Calculated properties

According to rev-vdW-DF2//r²SCAN+rVV10, MoCl5 adsorbed on a full inhibitor layer of octylphosphonic acid (bound by OctPO3H2 + OH* → PC8H18O3* + H2O; 4.1 per nm²) on a-SiO$_{2}$ (4.1 OH/nm²) (in-plane cell area 1.45 nm²) (remark: not checked against measurements; one patch of a glass that a learned potential made; the slab has a lower form) has an energy change on adsorption of the intact molecule (negative if bound) of -0.50 eV.

At the rev-vdW-DF2//r²SCAN+rVV10 level, HfCl4 adsorbed on a full inhibitor layer of 1,2,4-triazole (bound by triazole + OH* → C2H2N3* + H2O; 4.2 per nm²) on a-HfO$_{2}$ (6.7 OH/nm²) (in-plane cell area 1.19 nm²) (remark: not checked against measurements; one patch of a glass that a learned potential made) shows an energy change on adsorption of the intact molecule (negative if bound) of -1.25 eV.

According to rev-vdW-DF2//r²SCAN+rVV10, (cyclopentadienyl)tris(dimethylamido)hafnium adsorbed on a full inhibitor layer of ethanethiol (bound by EtSH → C2H5S* + ½ H2; 6.1 per nm²) on clean W(110) surface (in-plane cell area 1.48 nm²) (remark: not checked against measurements) has an energy change on adsorption of the intact molecule (negative if bound) of -0.47 eV.

According to rev-vdW-DF2//r²SCAN+rVV10, MoCl5 adsorbed on a full inhibitor layer of aniline (bound by aniline → aniline*; 0.9 per nm²) on amorphous Al2O3 with 7.2 F per nm² (1.11 nm² cell) (remark: not checked against measurements; includes a rearrangement of the surface; one patch of a glass that a learned potential made; the slab has a lower form) has an energy change on adsorption of the intact molecule (negative if bound) of -0.80 eV.

According to r²SCAN+rVV10, bis(2,4-dimethylpentadienyl)ruthenium adsorbed on clean Cu(111) surface (in-plane cell area 1.48 nm²) has an energy change on adsorption of the intact molecule (negative if bound) of -1.17 eV.

At the optB88-vdW//r²SCAN+rVV10 level, MoCl5 adsorbed on a full inhibitor layer of methanesulfonic acid (bound by MeSO3H → CH3SO3* + ½ H2; 5.6 per nm²) on clean TiN(100) surface (in-plane cell area 1.78 nm²) (remark: not checked against measurements; the adsorbed precursor is ionized, so this holds only at about one per cell) shows an energy change on adsorption of the intact molecule (negative if bound) of -1.03 eV.

According to r²SCAN+rVV10, bis(ethylcyclopentadienyl)ruthenium adsorbed on a full inhibitor layer of butanethiol (bound by BuSH + OH* → C4H9S* + H2O; 4.1 per nm²), less one molecule per cell, on native oxide of molybdenum, modeled as amorphous MoO$_{3}$ with 4.1 OH per nm² (in-plane cell area 1.46 nm²) (remark: not checked against measurements; one patch of a glass that a learned potential made) has an energy change on adsorption of the intact molecule (negative if bound) of -0.99 eV.

According to rev-vdW-DF2//r²SCAN+rVV10, bis(ethylcyclopentadienyl)ruthenium adsorbed on a full inhibitor layer of butanethiol (bound by BuSH → C4H9S* + ½ H2; 5.7 per nm²), less one molecule per cell, on Ru(0001) with a (2×2) overlayer of 0.25 ML O in hcp hollow sites (in-plane cell area 1.76 nm²) (remark: not checked against measurements; the reference layer relaxed to a lower form) has an energy change on adsorption of the intact molecule (negative if bound) of -0.55 eV.

At the optB88-vdW//r²SCAN+rVV10 level, MoF6 adsorbed on β-Si3N4(0001) with 6.0 Si-H and 6.0 NH per nm² (1.50 nm² cell) (remark: not checked against measurements; includes a rearrangement of the surface; the adsorbed molecule has a nearly broken bond) shows an energy change on adsorption of the intact molecule (negative if bound) of -1.39 eV.

At the HSE06-D3(BJ)//r²SCAN+rVV10 level, H2 adsorbed on amorphous WO3 with 4.1 OH per nm² (a model of tungsten's native oxide), carrying the product of O-H* + MoCl5 → O-MoCl4* + HCl (1.46 nm² cell) (remark: not checked against measurements; one patch of a glass that a learned potential made; the precursor's own reaction is doubtful) shows an energy change on adsorption of the intact molecule (negative if bound) of -0.05 eV.

According to r²SCAN+rVV10, tetrakis(dimethylamido)hafnium adsorbed on a full inhibitor layer of (dimethylamino)trimethylsilane (bound by SiMe3(NMe2) + H* → SiC3H9* + C2H7N; 2.3 per nm²) on hydroxylated rutile SnO$_{2}$(110) carrying 4.7 terminal OH per nm² and 4.7 bridging OH per nm² (in-plane cell area 1.29 nm²) (remark: not checked against measurements; sensitive to the slab's thickness) has an energy change on adsorption of the intact molecule (negative if bound) of -0.59 eV.

At the r²SCAN+rVV10 level, bis(cyclopentadienyl)nickel adsorbed on Si(100) (2×1) reconstructed surface with every dimer atom capped by one H (in-plane cell area 1.18 nm²) (remark: not checked against measurements) shows an energy change on adsorption of the intact molecule (negative if bound) of -0.49 eV.

According to rev-vdW-DF2//r²SCAN+rVV10, tetrakis(ethylmethylamido)hafnium adsorbed on bare cubic TaN(100), distorted (1.54 nm² cell) (remark: not checked against measurements; a structure isn't fully relaxed; its electronic state is in doubt; the ideal slab's distortion is peculiar to this cell) has an energy change on adsorption of the intact molecule (negative if bound) of -3.10 eV.

At the r²SCAN+rVV10 level, H2 adsorbed on hydroxylated monoclinic ZrO2(-111), with 4.5 bridging OH per nm², carrying the product of O-H* + Mo(NtBu)2(NMe2)2 → O-Mo(NtBu)2(NMe2)* + HNMe2 (in-plane cell area 1.33 nm²) (remark: not checked against measurements) shows an energy change on adsorption of the intact molecule (negative if bound) of -0.09 eV.